Computed values

r2SCAN predicts that Li2GeSe3 (space group Cc) (remark: doubtful) has a CBM effective mass of 1.14 m0.